Within HSE06 on r2SCAN+rVV10 geometries, Sr-doped polar orthorhombic ZrO2 (Pca2₁) with Sr on 6.25% of cation sites and charge-compensating vacancies on 3.12% of O sites ((001) film at -2% biaxial strain, one quasi-random Zr30Sr2O62 cell) (remark: not checked against measurements) is found to have a calculated band gap (counting any defect levels) of 5.12 eV.

A surface In atom (bonded to 4 O, and to I of the adsorbate; 0.7 Å below the adsorbate-free surface's top heavy atom) beside reacted SiH2I2 (split into SiH2 (on O), I (on Zn) and I (on In)) on amorphous InGaZnO4 with 6.9 OH per nm² (coverage 0.86 per nm²) was studied in PBEsol ΔSCF on r2SCAN+rVV10 geometries (remark: its lab check passed, but had no case like this; one small patch, and a learned potential made the glass; the surface is metastable, as it has a lower form; other products may be lower), where its EB(In 3d5/2) − EB(substrate In 3d5/2) equals 0.76 eV.